Q: What does B3LYP-D4/C-PCM with no outer waters give for aqueous [TiO(C2H6O2)(H2O)3]²⁺ (distorted octahedral, singlet, ligand bound by 2 alcohol OH, protonated at coordinated alcohol O ×2; ligand, in any protonation state: ethylene glycol)?
A: The shortest bond length from Ti to the ligand's alcohol OH is 2.075 Å, the longest bond length from Ti to the ligand's alcohol OH is 2.340 Å, the Ti–O bond length for the oxo ligand is 1.616 angstrom and the d(Ti–OH2) is 2.074 angstrom.